Computed values

## PdPt2Zn (Cmmm)
r2SCAN results
V/N: 14.7 Å3/atom

## PtTiS4 (P2/m)
r2SCAN+rVV10 results
V/N: 19.3 Å3/atom

## C20H14ClFeNO2 (P-1, #2)
r2SCAN+rVV10 results
V/N: 9.8 Å3/atom

## HfGeS4 (Cmc2_1, #36)
r2SCAN+rVV10 results
V/N: 21.6 Å3/atom

## Sr2PtCu3As4 (P-4m2, #115)
r2SCAN results
V/N: 19.0 Å3/atom

## RbNa2SbF6 (R3, #146)
r2SCAN results
V/N: 16.0 Å3/atom

## Ca2TiReO6 (P2_1/m, #11)
r2SCAN+U results
V/N: 11.4 Å3/atom

## KLiTeI6 (P312, #149)
r2SCAN+rVV10 results
V/N: 41.1 Å3/atom

## CaFeCoP2 (I-4m2)
r2SCAN results
V/N: 14.8 Å3/atom

## Rh4CuGa3 (Pmmm, #47)
r2SCAN results
V/N: 13.3 Å3/atom

## SrCaMg2Sn2 (P3m1, #156)
r2SCAN results
V/N: 28.3 Å3/atom

## Hf2Zr2Ni2In5 (P2/m)
r2SCAN results
V/N: 20.1 Å3/atom